HSE06+D3(BJ) predicts that Te6As7P (space group Pm) has a computed band gap Eg of 0.0 eV.
SevenNet-l3i5 (machine-learned potential) gives the neutral O interstitial (O_i) in AlIn5PSb5 (space group P1) (36-atom cell, from the pure elements) a formation energy of -1.8 eV.
r2SCAN+SOC gives the (0001) surface of Rh2In3 (space group P-3m1) (16.4 Å film) a work function Φ of 4.4 eV.
hybrid DFT (HSE06) gives an Y-for-Bi substitution (Y_Bi) (6-fold site) in pilsenite (Bi4Te3) (space group R-3m) (1 in 16) a ΔE_sub of -3.4 eV.
PET-OMAD-S+D3(BJ) (machine-learned potential) predicts that the (100) surface of Cs2CuAuBr6 (space group I4/mmm) (15.1 Å film) has a surface energy σ of 0.3 J/m2.
DFT (PBEsol) gives the Co3PdSiGe3 (010) surface (space group Cm) (8.9 Å film) a density of electronic states g(E) within roughly 0.2 eV on either side of the Fermi level of 0.645 states/eV per atom.
DFT (PBEsol) predicts that ReSrF6 (space group Fm-3m) (remark: without LO-TO splitting) has a highest optical phonon frequency at Γ of 650 1/cm.
DFT (PBEsol) predicts that InSc4SeS2 (space group P2/m) has a volume of 19 Å^3/atom.
DFT (r2SCAN) gives a P-for-O substitution (P_O) in calcium metastannate (CaSnO3) (space group R-3) (1 in 24) a net magnetic moment of the simulation cell (spin only) of 1 μ_B and a largest local spin magnetic moment μ_spin of 0.494 μ_B.
WC predicts that the Ga4InP4Sb (100) surface (space group Imm2) (4.0 Å film) has a conduction band minimum below the vacuum level of 3.7 eV.
DFT (PBEsol) predicts that the In4Sc4Y5 (101) surface (space group I4/m) (4.4 Å film) has a work function Φ of 2.7 eV.
MACE-MPA-0 (machine-learned potential) predicts that W2Ca3N6 (space group I4/mmm) has a ΔHf of -1.0 eV/atom.
DFT (r2SCAN) predicts that CoTi5 (space group P63/mmc) has a unit cell dimension a of 5.502 angstrom, a c-axis length of 7.284 angstrom, a mass per unit volume of 5.188 g/cm³, an average nearest-neighbour interatomic distance of 2.490 angstrom and a separation of the closest pair of atoms of 2.429 angstrom.
DFT (PBEsol) gives Sn3HgMg4S6Te2 (space group I4mm) a ΔHf of -0.7 eV/atom.
DFT (r2SCAN) predicts that IrFeO4 (space group I41md) has a density of electronic states g(E) within roughly 0.4 eV on either side of the Fermi level of 0.307 states/eV per atom and a largest local spin magnetic moment μ_spin of 1.445 μ_B.
N12 predicts that the M-type gadolinium orthotantalate (110) surface (4.8 Å film) has a largest local spin magnetic moment μ_spin of 6.720 μ_B.
DFT (PBEsol) predicts that a neutral W vacancy (V_W) (site 3 of 3) in W3HfN2 (space group P4mm) (24-atom cell) has a density of electronic states g(E) within roughly 0.4 eV on either side of the Fermi level of 0.474 states/eV per atom.
WC predicts that the Pd2MgSb (110) surface (space group Fm-3m) (4.6 Å film) has a work function Φ of 4.2 eV.
DFT (r2SCAN) gives a Zn-for-Ni substitution (Zn_Ni) in Ni4Si (space group I4/m) (4.17% Zn) a unit cell dimension a of 5.446 angstrom, a c-axis length of 3.548 angstrom, an average bond length at the dopant site (12 nearest neighbors) of 2.488 angstrom and a relative change in mean atomic volume of 0.939 %.
rMS-RPBEl predicts that a neutral C interstitial in TaTi3C4 (space group Cmmm) (32-atom cell, from the pure elements) (remark: doubtful: it includes the strain energy of another functional's geometry) has a formation energy of 4.4 eV.
PET-OMat-S (machine-learned potential) predicts that Ni4Pt3Fe2 (space group C2/m) has a ΔHf of -0.2 eV/atom.
r2SCAN+SOC gives the (101) surface of Ti4IrRh (space group P4/mmm) (5.8 Å film) a surface energy σ of 2.5 J/m2.
optPBE-vdW gives the BaO6Br2 (010) surface (space group C2/c) (8.1 Å film) a computed direct band gap of 4.238 eV.
sX-LDA gives KTeOF3 (space group P21) a computed width of the largest electronic gap close to EF of 5.493 eV and a computed HOMO-LUMO gap of 5.493 eV.
BEEF-vdW gives a neutral Zr vacancy (V_Zr) in Zr2Hf2N3 (space group P-1) (28-atom cell, from the pure elements) (remark: doubtful: it includes the strain energy of another functional's geometry) a formation energy of 2.8 eV.
hybrid DFT (HSE06) predicts that a Mo-for-W substitution (Mo_W) in WHfSi (space group Pnma) (12.5% Mo) has a density of electronic states g(E) within roughly 0.4 eV on either side of the Fermi level of 0.308 states/eV per atom.
DFT (PBEsol) gives Cu4ScY5 (space group P4/mmm) an elastic tensor component C33 of 100.1 GPa, an elastic tensor component C44 of 38.51 GPa, a Poisson's ratio (Hill) of 0.275, a polycrystalline P-wave velocity of 4.482 km s⁻¹, a polycrystalline transverse sound velocity of 2.499 km s⁻¹ and a ΘD (elastic) of 297.6 K.
r2SCAN+rVV10 gives a Zr-for-Ti substitution (Zr_Ti) in FeTiBa2O6 (space group Fm-3m) (1 in 4) a ΔE_sub of -1.1 eV.
DFT (r2SCAN) gives FeRb2H4 (space group I4/mmm) (remark: doubtful) a ΔHf of 0.0 eV/atom.
DFT (PBEsol) predicts that a neutral Au-on-Mg antisite (Au_Mg) in Au4ScMg2Sr (space group R-3m) (32-atom cell) has a density of electronic states g(E) within roughly 0.4 eV on either side of the Fermi level of 0.514 states/eV per atom.
rev-vdW-DF2 gives a neutral W vacancy in NbWS4 (space group P1) (36-atom cell) a density of electronic states g(E) within roughly 0.4 eV on either side of the Fermi level of 0.525 states/eV per atom.
rVV10 predicts that a sheet of CuSe2Cl (space group P21/c) (3 layers) has a me* of 1.00 mₑ.